We ran DFT (r2SCAN) on TaVW2 (F-43m, No. 216) and found that its compression modulus is 256 GPa.
When Ba3Sn (P63/m, No. 176) is calculated with DFT (r2SCAN), the compression modulus is 11 GPa.
When Ti3Nb3Ir2 (R32, No. 155) is calculated with DFT (r2SCAN), the compression modulus is 208 GPa.
When Ba5Ge2As (I4/mcm, No. 140) is calculated with DFT (r2SCAN), the compression modulus is 28 GPa.
When CaMg2Sn2 (I4/mmm, No. 139) is calculated with DFT (r2SCAN), the compression modulus is 44 GPa.
We ran r²SCAN+rVV10 on CaPb2O2Br2 (C2/m, No. 12) and found that its compression modulus is 30 GPa.
We ran DFT (r2SCAN) on alpha-dysprosium(III) sulfide and found that its compression modulus is 86 GPa.
We ran DFT (r2SCAN) on Fe3Ir2 (C2/m) and found that its compression modulus is 223 GPa.
We ran DFT (r2SCAN) on Sc2CoGa (Fm-3m, No. 225) and found that its compression modulus is 93 GPa.
We ran r²SCAN+rVV10 on C9H18N2O4 (P21) and found that its compression modulus is 11 GPa.
When Sc4VRu5 (P4/mmm) is calculated with DFT (r2SCAN), the compression modulus is 171 GPa.
When In4PbBi3 (I4/mcm, No. 140) is calculated with r²SCAN+rVV10, the compression modulus is 46 GPa.
When EuRhIn2 (Cmcm, No. 63) is calculated with DFT (r2SCAN), the compression modulus is 70 GPa.
We ran DFT (r2SCAN) on SrCu6P2 (P4/mmm, No. 123) and found that its compression modulus is 83 GPa.
When ZrCuAgZn (F-43m, No. 216) is calculated with DFT (r2SCAN), the compression modulus is 127 GPa.
We ran DFT (r2SCAN) on Ba2PdAu3Al4 (P-4m2) and found that its compression modulus is 70 GPa.
When Y6ScIn2 (C2/m, No. 12) is calculated with DFT (r2SCAN), the compression modulus is 50 GPa.
We ran r²SCAN+rVV10 on C16H20CoN14S2 (P-1, No. 2) and found that its compression modulus is 17 GPa.
When SrAuAl4 (Cmcm, No. 63) is calculated with DFT (r2SCAN), the compression modulus is 72 GPa.
We ran DFT (r2SCAN) on Sr2Pd3In2 (C2/m, No. 12) and found that its compression modulus is 61 GPa.
We ran DFT (r2SCAN) on Ta3Nb4W (P4/mmm, No. 123) and found that its compression modulus is 201 GPa.
We ran DFT (r2SCAN) on Ti5Co4Pd (P4/mmm, No. 123) and found that its compression modulus is 157 GPa.
When Ba3AgAl (P21/m, No. 11) is calculated with DFT (r2SCAN), the compression modulus is 17 GPa.
When BaMgAgAl2 (Imm2, No. 44) is calculated with DFT (r2SCAN), the compression modulus is 48 GPa.
We ran DFT (r2SCAN) on BaMnAgP (P4/nmm, No. 129) and found that its compression modulus is 45 GPa.
When BaCaRhIn2 (P4/mmm, No. 123) is calculated with DFT (r2SCAN), the compression modulus is 51 GPa.
We ran DFT (r2SCAN) on WO2(TeO3) (Cc) and found that its compression modulus is 51 GPa.
We ran DFT (r2SCAN) on La2ZnIn (Fm-3m, No. 225) and found that its compression modulus is 48 GPa.
When Ca3Ga2Sn4 (C2/m, No. 12) is calculated with DFT (r2SCAN), the compression modulus is 44 GPa.
When LaMn6As4 (P-6m2) is calculated with DFT (r2SCAN), the compression modulus is 72 GPa.
We ran DFT (r2SCAN) on AgSF (P-1, No. 2) and found that its compression modulus is 48 GPa.
We ran DFT (r2SCAN) on tricalcium aluminate (I4/mmm, No. 139) and found that its compression modulus is 150 GPa.